Calculated properties

crystal & system & method & remark & result \\
\hline
interstitially incorporated C close to where the Al2O3 film meets the 4H-SiC(0001) substrate & 4.4 Å into the amorphous Al2O3 from interface 2, the C face, (000-1), of 4H-SiC against Al2O3, bonded to 1 Al + 2 O at charge +2, bonded to 3 Al + 1 O at charge -2, Fermi level at the VBM of 4H-SiC, against graphite & HSE06 & one site in one model; includes a wider rearrangement of the stack; the defect moves or rebonds away from this site; not checked against measurements & formation energy of the defect with charge q = -2 8.49 eV \\
amorphous indium zinc oxide with an atomic In:Zn ratio of 1:5 & Zn atom (bonded to 4 O; 3.70 Å from the defect) at an O vacancy (charge 0; the missing O was bonded to 2 In and 2 Zn; nearest metals In at 1.2 Å, Zn at 2.0 Å, In at 2.5 Å, Zn at 2.7 Å and Zn at 3.6 Å) & LAK on r2SCAN geometries & such values missed their lab check; a learned potential made the glass & C_Q (e²qQ/h) of ⁶⁷Zn -23.1 MHz \\
Cr at the Ir(111)/α-quartz SiO2(0001) coincidence interface with O-terminated SiO2 & one solute atom per 0.83 nm², matched at 13:4 surface cells, rotated by 13.9°, SiO2 strained by -0.4% and -0.4% & r2SCAN & not checked against measurements; an idealized interface, with no sites tried inside the SiO2; the partner has distorted & E_seg,min (from a bulk Ir substitutional site, negative if bound) -1.91 eV \\
Si3Ge:As (P-4m2, [As] = 3.8×10²⁰ cm⁻³, 1.04% of Si sites) & ordered alloy, periodic array of neutral dopants, site beside 2 Si and 2 Ge, at the undoped r2SCAN lattice, site symmetry mm2, no spin-orbit coupling & HSE06 on r2SCAN geometries & this method missed its lab check; another form is close in energy, and other methods may prefer it & theoretical energy gap change due to doping, between the band edges of host character -0.019 eV \\